Simulation summary

* Ag1 Cs1 S3 [C2/c]: r2SCAN+rVV10 bulk modulus B_0 22 GPa
* Ir1 Li1 Rh1 Sb1 [P4/nmm], without spin polarization: r2SCAN bulk modulus B_0 182 GPa
* La1 Ni2 P2 Y1 [P-3m1]: r2SCAN bulk modulus B_0 123 GPa
* Cd1 Lu1 Mg1 [P6_3/mmc]: r2SCAN bulk modulus B_0 55 GPa
* B1 S1 Ti2 [R-3m]: r2SCAN bulk modulus B_0 155 GPa
* As1 Ba1 Pt1 [P-6m2], without spin polarization: r2SCAN+rVV10 bulk modulus B_0 78 GPa
* Fe1 H2 O4 Rh1 [P2_1/c]: r2SCAN bulk modulus B_0 194 GPa
* Li2 O6 Ti1 W1 [R3]: r2SCAN bulk modulus B_0 123 GPa